DFT results

r2SCAN gives In2Al3As4Bi [I-4m2, #119] an average electron effective mass of 0.06 m0.

PET-MAD-S 1.6 (machine-learned potential) predicts that Hf2NbB4 [Immm, #71] has a V/N of 11.2 Å³ per atom.

r2SCAN gives In3Al2N4Sb [R3m] (at 1.5 GPa) a relative volume variation of -1.325 %.

PET-OMAD-S (machine-learned potential) predicts that Si3Ge7 [I-4m2] (+2.4% uniaxial strain along [100]) has an elastic strain energy of 4.163 meV atom⁻¹ and a uniaxial tensile stress (negative in compression) of 2.510 GPa.

rSCAN predicts that BeCu2GeS4 [I-4, #82] (remark: doubtful: it includes the strain energy of another functional's geometry) has a ΔE_f of -0.64 eV/atom.

PBEsol predicts that ordered Rb0.5K0.5N3 [I422, #97] has a lattice parameter a of 6.173 Å, a c of 7.269 Å, a theoretical density of 2.501 g cm⁻³ and a mean nearest-neighbour (NN) spacing of 1.642 Å.

r2SCAN predicts that Sc2Al3BN6 [R3, #146] (+2% biaxial strain parallel to (0001)) has a V/N of 10.9 Å³ per atom.

evGW0@PBEsol predicts that orthorhombic-I ZrO2 [Pbca, #61] (-0.8% biaxial strain parallel to (001)) has a calculated bandgap of 5.61 eV. In experiments on ZrO2 (phase not stated), the band gap is 5.8 eV (gate oxide).